According to PBEsol on HSE06 geometries, a pair made of a carbon-for-phosphorus substitution and a phosphorus vacancy defect in zinc-blende InP [F-43m] (charge +1, spin 1/2, about Cs symmetry, nucleus: In with 4 P at 2.55 to 2.60 Å, 8.4 Å from the atom with the most spin, mean of 2 alike) (remark: this charge is never the stable one) has a net spin on the atom (in its Voronoi cell) of 0.005 electrons.
At the DFT-r2SCAN level, an added O atom (bonded to 1 Al at 1.70 Å and 1 Ti at 1.75 Å with an angle of 119°; 1.7 Å into the amorphous Al2O3 from the electrode's outer plane) at interstitial O (1.7 Å into the amorphous Al2O3 from the electrode's outer plane) in a stack of TiN(001)/a-Al$_{2}$O$_{3}$/TiN(001) stack with 5.2 extra O atoms per nm² (remark: one small model of the interface; the stack has a lower, rebuilt form; includes a wider rearrangement of the stack; atoms move off their sites) shows a Bader charge of O (ground state) of -1.30 e and a gain of electrons on the atom with a core hole (in the bands within about 1 eV of the Fermi level) of 0.00.
According to RPBE on r2SCAN geometries, Mo on Al's site in Ni2Al3 [P-3m1] (the lowest of the inequivalent sites) (remark: not checked against measurements) has a solution energy (against bulk Mo and bulk Al) of 2.25 eV.
According to DFT-r2SCAN, an H atom (neighbours Zn at 1.72 Å (which has 4 O), In at 1.93 Å (3 O); nearest O at 2.43 and 2.47 Å) at an O vacancy holding one H (charge 0; as H on metal; the missing O was bonded to 2 In, 1 Ga and 1 Zn; nearest metals In at 2.0 Å, Zn at 2.2 Å, Ga at 2.4 Å, In at 2.9 Å and Ga at 3.5 Å) in amorphous mixed oxide of indium, gallium and zinc in the atomic proportions 2:3:1 (remark: not checked against measurements; a learned potential made the glass; it may ionize in a larger cell; this form is never the stable one in HSE06) has an isotropic ¹H hyperfine coupling of 113 MHz, a principal ¹H hyperfine value (smallest in size) of 110 MHz, a principal ¹H hyperfine value (middle in size) of 111 MHz and a principal ¹H hyperfine value (largest in size) of 117 MHz.